crystal & symmetry & system & method & remark & result \\
\hline
Ti2C & Fd-3m & dilute Al solute & r²SCAN & it replaces Ti; with a chemical potential of 0.0 eV for the replaced atom & enthalpy of solution from the pure element 1.24 eV \\
trigonal MnSnVF$_6$ & P$\bar{3}$1c, #163 & (10$\bar{1}$0) face, Mn (out of MnV) termination above half a plane of F, half a plane of F, V (out of MnV) and Sn$_2$F$_4$ & r2SCAN+U & - & outward relaxation of surface Mn atoms relative to the slab center -0.46 Å \\